GGA-PBE gives Mg2SnSiO6 [R3] a static permittivity of 11.2. GGA-PBE gives Y2InGaAl2N6 [P1] a static permittivity of 13.0. GGA-PBEsol gives ordered NaBr0.25Cl0.75 [Pm-3m] a static permittivity of 6.5. GGA-PBEsol gives ZnSiN2 (zinc silicon nitride) [P3m1] (remark: doubtful) a static permittivity of 10.6. GGA-PBE predicts that ordered Mg0.75Zn0.25O [Pm-3m] has a static permittivity of 13.8. Measurements on LiCl (Fm-3m) find a static permittivity of 12 (NaCl type, infrared reflectivity oscillator fit). GGA-PBEsol predicts that rock-salt lithium chloride [Fm-3m] has a static permittivity of 11.5. GGA-PBE gives ordered NaAl0.5In0.5Si2O6 [C2] a static permittivity of 7.9. As measured, TiO2 (P42/mnm) has a static permittivity of 100 (rutile, static). GGA-PBEsol predicts that rutile TiO2 [P42/mnm] has a static permittivity of 424.9. GGA-PBE gives ordered Ge0.25Sn0.75O2 [Immm] (remark: doubtful) a static permittivity of 14.7. GGA-PBE gives ordered NaTa0.5Nb0.5O3 [R3] a static permittivity of 14.1. r²SCAN predicts that NaC (sodium carbide) [Immm] has a static permittivity of 5.4. GGA-PBE gives CuAu-ordered Ga2AsP [P-4m2] (remark: doubtful) a static permittivity of 15.5. GGA-PBEsol predicts that Ga3AlP4 [Amm2] has a static permittivity of 12.2. GGA-PBEsol gives Au3AsS3 [R3c] a static permittivity of 13.6. Experiment gives Ge3N4 (amorphous) a static permittivity of 8 (film, vapor deposited, average over growth temperatures). GGA-PBE gives gamma-germanium nitride [Fd-3m] a static permittivity of 16.4. DFT-LDA predicts that KHF2 (potassium bifluoride) [I4/mcm] has a static permittivity of 5.2.